Compound & System & Method & Remark & Result \\
\hline
β-Si3N4(0001) with 6.0 NH2 and 6.0 NH per nm² & N atom (in a molecule with no bond to the surface; bonded to H, N and C; donating an H bond to N) of intact adsorbed benzotriazole, coverage 0.67 per nm² & r2SCAN+rVV10 & - & length of the N–H bond 1.04 Å; bond distance R(N–N) 1.35 Å; length of the N–C bond 1.35 Å; donated H-bond length (H···N) 1.83 Å; height above the topmost non-hydrogen atom of the adsorbate-free surface 2.0 Å \\
HfO$_2$($\bar{1}$11) (monoclinic, fluorinated, F coverage 18.3 nm⁻²) & N atom (bonded to 2 H and N, and to Hf of the surface; donating an H bond to F; one of 2 alike) of intact adsorbed N2H4, surface coverage 0.76 nm⁻² & r2SCAN+rVV10 & the surface is metastable, as it has a lower form; a bond of the surface opens & length of the N–H bond 1.02 Å; bond distance R(N–N) 1.45 Å; distance from adsorbate N to the bonded surface Hf atom 2.42 Å; donated H-bond length (H···F) 1.73 Å; height above the topmost non-hydrogen atom of the adsorbate-free surface 0.1 Å \\
clean Si$_{0.5}$Ge$_{0.5}$(100)-p(2×2) with buckled dimers & N atom (bonded to H and 2 C, and to Si of the surface) of intact adsorbed HNMe2, surface coverage 0.82 nm⁻² & r2SCAN+rVV10 & one random arrangement of the alloy & length of the N–H bond 1.03 Å; shortest N–C bond length 1.48 Å; longest N–C bond 1.49 Å; distance from adsorbate N to the bonded surface Si atom 1.95 Å; height above the topmost non-hydrogen atom of the adsorbate-free surface 1.2 Å \\
bare Pt(111) & N atom (in H3N2; bonded to 2 H and N, and to Pt of the surface) of the adsorbed product of the step N2H4 → NHNH2* + H* (N2H4 dissociates at a bond to H), coverage 0.94 per nm² & r2SCAN+rVV10 & the program warned about the relaxation's electronic state; the product may have lower forms & length of the N–H bond 1.02 Å; bond distance R(N–N) 1.44 Å; distance from adsorbate N to the bonded surface Pt atom 2.11 Å; height above the topmost non-hydrogen atom of the adsorbate-free surface 1.9 Å \\
a-Si$_2$N$_2$O terminated by NH$_2$ (1.7 nm⁻²), OH (3.4 nm⁻²) and NH (3.4 nm⁻²) & surface N atom (bonded to 2 H and Si, and to C of the adsorbate; donating 2 H bonds to N; 0.6 Å below the adsorbate-free surface's top heavy atom) beside intact adsorbed MeCHO, surface coverage 0.85 nm⁻² & r2SCAN+rVV10 & one small patch, and a learned potential made the glass; the surface is metastable, as it has a lower form; at best metastable, as a reacted form is lower & length of the N–H bond 1.02 Å; length of the N–Si bond 2.09 Å; N–C bond length to the adsorbate 1.47 Å; H···N length of the shortest donated hydrogen bond 2.09 Å \\
pristine TiN(100) & N atom (bonded to H and 2 C, and to Ti of the surface) of intact adsorbed HNEtMe, surface coverage 0.86 nm⁻² & r2SCAN+rVV10 & - & length of the N–H bond 1.02 Å; shortest N–C bond length 1.47 Å; longest N–C bond 1.48 Å; distance from adsorbate N to the bonded surface Ti atom 2.36 Å; height above the topmost non-hydrogen atom of the adsorbate-free surface 2.3 Å \\
bare W(110) & N atom (bonded to 2 H and C, and to W of the surface) of intact adsorbed BuNH2, coverage 0.88 per nm² & r2SCAN+rVV10 & - & length of the N–H bond 1.02 Å; length of the N–C bond 1.49 Å; distance from adsorbate N to the bonded surface W atom 2.29 Å; height above the topmost non-hydrogen atom of the adsorbate-free surface 2.4 Å \\